DFT results

compound; symmetry; theory; result
GeV4S8; F-43m; a test of r²SCAN's magnetic order (no splitting calculated); average altermagnetic spin splitting (HSE06) 0.000 eV
C2NS2Cl3; P-1; r²SCAN+D3; theoretical band gap Eg 1.95 eV